Computed values

Calculations on the (10-10) surface of Ta2Mn3Si (P63/mmc) (4.2 Å film) with DFT (PBEsol) yield a work function of 4.4 eV.
With BEEF-vdW, we obtain for the (11-20) surface plane of CoPtGe<sub>4</sub> (R-3m) (8.1 Å film) a work function of 4.9 eV.
Calculations on the (100) surface of FeRh2Pt (I-4m2) (7.6 Å film) with DFT (PBEsol) yield a work function of 5.0 eV.
With vdW-DF-cx, we obtain for the (101) surface plane of FeCo<sub>3</sub>Ga<sub>2</sub> (P4/mmm) (10.8 Å film) a work function of 4.0 eV.
Calculations on the (010) surface plane of Y<sub>5</sub>TiN<sub>6</sub> (C2/m) (15.1 Å film) with HISS+SOC yield a work function of 2.9 eV.
With DFT (r2SCAN), we obtain for the (110) surface plane of NiCuTe (F-43m) (8.2 Å film) a work function of 4.8 eV.
Calculations on the (110) surface of RuCu2Al3 (P4/mmm) (12.8 Å film) with DFT (r2SCAN) yield a work function of 4.7 eV.
Calculations on the (110) surface plane of ScPd<sub>2</sub>Pb (Fm-3m) (7.0 Å film) with DFT (PBEsol) yield a work function of 4.1 eV.
Calculations on the (010) surface plane of Sc<sub>3</sub>In<sub>2</sub>Se<sub>6</sub> (C2/m) (11.5 Å film) with DFT (r2SCAN) yield a work function of 5.1 eV.
With hybrid DFT (HSE06), we obtain for the (0001) surface plane of Pt<sub>6</sub>Ga<sub>8</sub>Si (R-3) (10.5 Å film) a work function of 4.1 eV.
Calculations on the (010) surface plane of Ta<sub>11</sub>Nb (Cmmm) (20.9 Å film) with DFT (PBEsol) yield a work function of 4.9 eV.
Calculations on the (001) surface of Pd8AuIn2 (C2/m) (6.0 Å film) with r²SCAN+SOC yield a work function of 4.4 eV.